Simulation summary

compound	symmetry	system	theory	remark	result
O2 adsorbed on bare IrO2(110)	-	coverage 0.83 per nm², intact	rev-vdW-DF2	the same calculation in r2SCAN+rVV10 missed its lab check; the thin slab distorts	adsorption energy (negative if bound) -2.08 eV
gas-phase dissociation MnCp(CO)(PH3) → MnCp(PH3) + CO	-	-	ωB97M-V//ωB97X-D3(BJ)	not checked against measurements; a ground state's spin is unsure	bond dissociation energy at 0 K 1.06 eV
amorphous In-Zn oxide (In:Zn = 2:1)	-	O atom (bonded to 3 In at 2.03 to 2.18 Å), defect-free, quenched sample 5	HSE06 on r2SCAN geometries	such values missed their lab check; a learned potential made the glass	quadrupole coupling C_Q of ¹⁷O 2.86 MHz
HfZrO₄ (HZO)	Pc	La-W pair (LaZr–WHf), polar orthorhombic phase, Hf and Zr in alternate (001) planes, charge -1, spin 1, about C1 symmetry, nucleus: O with 1 W at 2.06 Å, 1 Hf at 2.15 Å and 1 Zr at 2.17 Å, 2.06 Å from the atom with the most spin	r2SCAN on HSE06 geometries	in a test radical the isotropic part was over 25% off the all-electron value	isotropic ¹⁷O hyperfine coupling a -1.88 MHz; axial ¹⁷O hyperfine coupling b (A∥ = a + 2b) 1.94 MHz
amorphous phase of Mo₆₀Si₁₅O₂₅	-	static configuration from a melt quench	PBEsol + Kubo-Greenwood	the same calculation in r2SCAN missed its lab check on glasses; a learned potential made the glass	residual resistivity 225 μΩ cm
monoclinic ZrO2	P21/c	C on O's site next to La on Zr's site, charge +3, on the O site with 3 Zr at 2.05 to 2.16 Å	r2SCAN	-	Bader charge of O (one atom 4.3 Å from the defect's centre) -1.31 e; Bader charge of O (one atom 4.6 Å from the defect's centre) -1.33 e; Bader charge of O (one atom 5.1 Å from the defect's centre) -1.34 e; Bader charge of O (one atom 5.2 Å from the defect's centre) -1.33 e
AlTiN₂	I4₁/amd	one I atom captured by the Ti monovacancy, I coordinated by 6 N + 3 Ti, with an Al_Ti antisite	r2SCAN	rough, from a coarse k-mesh	relaxation volume 14.2 Å³
interstitially incorporated C close to where the Al₂O₃ film meets the 4H-SiC(0001) substrate	-	0.7 Å into the amorphous Al2O3 from interface 1, the Si face, (0001), of 4H-SiC against Al2O3, bonded to 1 C + 3 Si at charge +2, bonded to 4 Si at charge -2	HISS	one site in one model; a metastable level in HSE06; includes a wider rearrangement of the stack; its depth differs with its charge; the same calculation in HSE06 missed its lab check	transition level above valence band of 4H-SiC (+2/+1) 3.13 eV
β-Si₃N₄(0001) with 6.0 NH₂/nm² and 6.0 NH/nm²	-	band of the twist of NH2 bonded to Hf and Si (mixed with the wag of NH2 bonded to Hf and Si; the higher in wavenumber of 2 such; one mode per cell) at the reacting site after the step N-HfCl2(NH2)* + NH3 → N-HfCl(NH2)2* + HCl (earlier: HfCl4 binds at N-H and loses Cl as HCl, then NH3 replaces the grafted group's Cl with NH2, releasing HCl), 1.5 nm² supercell	r2SCAN+rVV10	the product may have lower forms	share of the named motion in the band 48 %
Si	Fd-3m	cleavage through a sheet of As on Si sites in the (111) plane, 3.9 As per nm² or 1 per 2 primitive cells of the plane, neutral cell, cut between atomic planes 2.36 Å apart	r2SCAN	not checked against measurements; may depend on the slab's thickness; less certain, as the guest may lift the face's reconstruction	change in the relaxed work of separation per As atom (its segregation energy from the crystal to the new surface, negative if it embrittles) -1.83 eV; relative change in the relaxed work of separation (from the pure crystal's) -37.8 %; relaxed work of separation (both faces together) 1.883 J/m²
diffusion of Mo along a Σ9 (114)[11̄0] symmetrical tilt grain boundary in body-centred cubic W	-	-	r2SCAN	this method missed its lab check	energy of the substitutional Mo above the most stable state of Mo there 0.00 eV; energy of the pair of substitutional Mo and a vacancy on W sites above the most stable state of Mo there 2.18 eV; energy of the Mo interstitial or interstitialcy above the most stable state of Mo there 1.90 eV
TiN/o-HfO₂/TiN stack in short circuit ((001)-oriented Pca2_1 film, Ti-terminated (111) electrodes)	-	8 cation planes thick, rock-salt TiN strained to fit the film, abrupt single-domain model, polarization counted from cubic fluorite, with 1 O added for each outermost cation at its top interface, polarized toward the top interface	PBEsol with a finer k-mesh on r2SCAN+rVV10 geometries	the same calculation in HSE06 missed its lab check	electron barrier (interface that the polarization points away from) 0.93 eV; electron barrier (interface that the polarization points toward) 0.73 eV; hole barrier (interface that the polarization points away from) 3.45 eV; hole barrier (interface that the polarization points toward) 3.65 eV
HfO₂ (hafnia)	Pca2₁	C-Ti pair (CO–TiHf), charge +1, spin 1/2, on the O site with 3 Hf at a mean 2.10 Å, about C1 symmetry, nucleus: Hf with 7 O at 2.04 to 2.42 Å, 3.23 Å from the atom with the most spin	PBEsol on HSE06 geometries	hardly checked against measurements for such a metal; this charge is never the stable one; the electron may be partly the host's own; the isotropic part lacks core polarization	isotropic ¹⁷⁷Hf hyperfine coupling a 27.8 MHz; axial ¹⁷⁷Hf hyperfine coupling b (A∥ = a + 2b) 1.66 MHz
Cu2O	Pn-3m	interstitial H, net spin 1 μB at charge 0 and 0 μB at charge -1, in a metastable form at charge 0	DD-r2SCAN + one-dimensional multiphonon theory with HSE06 coupling	one vibration describes it poorly; from an extrapolated curve; other routes probably dominate; such values missed their lab check badly, and real capture can be far faster	direct multiphonon capture cross-section at 300 K (hole capture at charge -1) 7.3e-22 cm²
amorphous Ga-Zn-O with Ga:Zn = 2:1	-	O atom (neighbours Ga at 1.84 Å (which has 5 O), Ga at 1.86 Å (4 O), Ga at 1.96 Å (3 O); 2.85 Å from the defect) at an O vacancy (charge 0; the missing O was bonded to 3 Ga; nearest metals Ga at 1.5 Å, Ga at 1.9 Å, Ga at 2.2 Å, Ga at 3.1 Å and Zn at 3.4 Å)	r2SCAN with half a core hole	such values missed their lab check; a learned potential made the glass; includes a lasting rearrangement of the glass	shift of the onset of the O K-edge absorption (relative to the same atom without the defect) -0.72 eV; shift of the centroid of the O K-edge absorption (relative to the same atom without the defect) -0.17 eV
amorphous In-Ga-Zn oxide (In:Ga:Zn = 2:3:1)	-	Ga atom (bonded to 5 O; to 4 O without the defect; 3.49 Å from the defect) at interstitial H (charge +1; as a hydroxyl; nearest metals Zn at 2.3 Å, Zn at 2.4 Å, Ga at 2.4 Å, Ga at 2.5 Å and In at 3.0 Å)	r2SCAN	such values missed their lab check; a learned potential made the glass	quadrupole coupling C_Q of ⁷¹Ga 14.9 MHz; field-gradient asymmetry η 0.44
α-cristobalite SiO₂(101) with an F coverage of 4.9 nm⁻²	-	ligand transfer F* + SiHCl(CH3)2 → H* + SiFCl(CH3)2, which hands H to a top Si atom (originally bonded to 3 O and 1 F), surface unit cell of 1.63 nm²	transition-state theory on ωB97M-V//r2SCAN+rVV10 with a CCSD(T) cluster correction	r2SCAN+rVV10 missed its lab check on barriers	log10 of the rate of crossing the barrier in s⁻¹ (from the gas at 1 Torr, per free site, 150 °C) -19.5; log10 of the rate of crossing the barrier in s⁻¹ (from the gas at 1 Torr, per free site, 250 °C) -15.7; log10 of the rate of crossing the barrier in s⁻¹ (from the gas at 1 Torr, per free site, 350 °C) -13.1; log10 of the rate constant of crossing the barrier in s⁻¹ (from the adsorbed state, 150 °C) -12.3; log10 of the rate constant of crossing the barrier in s⁻¹ (from the adsorbed state, 250 °C) -7.8; log10 of the rate constant of crossing the barrier in s⁻¹ (from the adsorbed state, 350 °C) -4.7
the reaction Sc(Me-amd)2* → Sc(CH3NC(CH3)NCH2)(Me-amd)* + H* on Sc/Si-terminated ScSi(010) (axes c < a < b)	-	Me-amd: N,N'-dimethylacetamidinate	harmonic transition-state theory on RPBE//rev-vdW-DF2	-	log10 of the forward rate constant in s⁻¹ (200 °C) 2.9; log10 of the forward rate constant in s⁻¹ (300 °C) 4.5; log10 of the forward rate constant in s⁻¹ (400 °C) 5.8; log10 of the backward rate constant in s⁻¹ (300 °C, per site at unit coverages) 4.0
Mo(110) surface with a 1/2 ML (2×1) oxygen overlayer in threefold sites	-	C atom (in C8H21N2Si; bonded to 2 H, N and C; one of 4 alike) of reacted SiH2(NEt2)2 (split into C8H21N2Si (on O) and H (on Mo)), θ = 0.55 nm⁻²	RPBE ΔSCF on r2SCAN+rVV10 geometries	its lab check passed, but had no case like this; other products may be lower	core-level C 1s binding energy (from the Fermi level, calibrated to one measured line) 285.65 eV
Zn₇MgSe₈	F4̄3m	Ag interstitial defect (Agᵢ), ordered alloy, at the chemical-potential limit that minimizes the defect formation energy, μ_Ag = 0 eV referenced to the element	r2SCAN with HSE06 band edges	a lower state may be missing; not checked against measurements	formation energy with Fermi level at valence band top (charge +1) 0.24 eV; formation energy with Fermi level in mid gap 1.48 eV
sapphire (aluminum oxide)	-	C-Zn pair (CO–ZnAl), charge +2, spin 1/2, about C1 symmetry, nucleus: O with 4 Al at 1.83 to 1.98 Å, 2.53 Å from the atom with the most spin	DD-PBE0 on HSE06 geometries	-	isotropic ¹⁷O hyperfine coupling a -14.5 MHz; axial ¹⁷O hyperfine coupling b (A∥ = a + 2b) -6.19 MHz; quadrupole coupling eQVzz/h of ¹⁷O 2.82 MHz; net spin on the atom (in its Voronoi cell) 0.034 electrons
beta-Ga2O3	C2/m	Be on Ga's site next to Ca on Ga's site, charge -1, spin 1/2, on the Ga site with 4 O at a mean 1.84 Å and the Ga site with 6 O at a mean 2.00 Å, about C1 symmetry, nucleus: O with 3 Ga at 1.84 to 1.95 Å, 2.76 Å from the atom with the most spin	DD-PBE0 on HSE06 geometries	-	isotropic ¹⁷O hyperfine coupling a -3.29 MHz; axial ¹⁷O hyperfine coupling b (A∥ = a + 2b) -3.51 MHz; quadrupole coupling eQVzz/h of ¹⁷O 6.86 MHz; net spin on the atom (in its Voronoi cell) 0.017 electrons
a-InGaZnO (In:Ga:Zn = 3:2:1)	-	O atom (bonded to 3 In and 1 Ga; to 3 In without the defect; 3.94 Å from the defect) at an O vacancy (charge +2; the missing O was bonded to 1 In and 2 Ga; nearest metals In at 2.3 Å, Ga at 2.3 Å, Ga at 2.4 Å, In at 2.9 Å and In at 3.4 Å)	r2SCAN	such values missed their lab check; a learned potential made the glass; includes a lasting rearrangement of the glass	quadrupole coupling C_Q of ¹⁷O -1.95 MHz; field-gradient asymmetry η 0.34
amorphous In-Zn-O with In:Zn = 1:1	-	O atom (neighbours Zn at 1.93 Å (which has 4 O), Zn at 1.94 Å (3 O), Zn at 2.15 Å (4 O), In at 2.22 Å (5 O); 2.66 Å from the defect) at an O vacancy holding one H (charge +1; as H on metal; the missing O was bonded to 1 In and 3 Zn; nearest metals In at 1.8 Å, Zn at 2.1 Å, Zn at 2.3 Å, Zn at 3.1 Å and Zn at 3.3 Å)	r2SCAN	such values missed their lab check; a learned potential made the glass; includes a lasting rearrangement of the glass	quadrupole coupling C_Q of ¹⁷O -3.44 MHz; field-gradient asymmetry η 0.58
GaN (gallium nitride)	-	B-Ga pair (B_Ga–Gaᵢ), q = 0, S = 1/2, approximate Cs symmetry	PBEsol on HSE06 geometries	-	net spin on all the B atoms 0.20 electrons; net spin on all the Ga atoms 0.28 electrons; net spin on all the N atoms 0.51 electrons
HfC (hafnium carbide)	Fm3̄m	under [110] uniaxial tensile stress	r2SCAN	-	distance between the Hf-C neighbours that the load stretches most (at 12.5% tensile strain) 2.450 Å; distance between the Hf-C neighbours that the load stretches most (at 15% tensile strain) 2.479 Å
gas-phase dissociative electron attachment e⁻ + AsMe2(NHtBu) → AsMe(NHtBu) + CH3⁻	-	-	CCSD(T)//ωB97X-D3(BJ)	not checked against measurements	thermochemical threshold energy at 0 K 2.56 eV
reactant complex of the gas-phase ligand exchange SiH(N(CH3)2)3 + Al(CH3)3 → SiH(CH3)(N(CH3)2)2 + Al(N(CH3)2)(CH3)2	-	S = 0	ωB97X-D3(BJ)	-	entropy at 298 K and 1 bar relative to the separated reactants -213.2 J/(mol K); total Hirshfeld charge on the first reactant's atoms 0.32 e
magnesium aluminate spinel	Fd3̄m	Sr substituting for Al (SrAl)	HSE06	a lower state may be missing; the host's gap may be too narrow; not checked against measurements	transition level above valence band (+1/0) 0.52 eV; transition level below conduction band (+1/0) 6.66 eV; transition level above valence band (0/-1) 1.02 eV; transition level below conduction band (0/-1) 6.16 eV
reactant adduct in the vapor-phase protolysis step Ti(CH₃)Cl₃ + H₂O₂ → Ti(CH₃)(OOH)Cl₂ + HCl	-	S = 0	ωB97X-D3(BJ)	-	entropy at 298 K and 1 bar relative to the separated reactants -154.3 J/(mol K); total Hirshfeld charge on the first reactant's atoms -0.14 e
4H-silicon carbide	-	S-vacancy pair (SC–VSi), 4H polytype, charge -1, spin 1/2, on the hexagonal site of C and the quasi-cubic site of Si, about C1 symmetry, nucleus: Si with 4 C at 1.84 to 1.91 Å, 1.84 Å from the atom with the most spin	PBEsol on HSE06 geometries	the isotropic part lacks core polarization	isotropic ²⁹Si hyperfine coupling a 23.0 MHz; axial ²⁹Si hyperfine coupling b (A∥ = a + 2b) 0.25 MHz
dissociation of adsorbed HCOOH to adsorbed CHOH and O on Ir(111) with 3.1 preadsorbed acetylacetonate ligands per nm²	-	1.61 nm² cell, acac: acetylacetonate	r2SCAN+rVV10//rev-vdW-DF2	not checked against measurements; the layer rearranges into a lower form than its reference; the layer has a lower arrangement that the search missed; the search may have missed a lower arrangement of the layer	reaction energy (each species adsorbed separately) 0.96 eV